Task: estimate the GGA-PBE result for Na2TaNbO6 in R3 ((0001) biaxial strain, ε = -3%) (remark: without LO-TO splitting).
Answer: highest zone-center phonon 916 cm⁻¹